Calculated properties

## CF2* on Ir(211)
rev-vdW-DF2 results
shortest bond from adsorbate C to surface Ir: 2.07 Å
longest F-C bond length within the adsorbate: 1.36 Å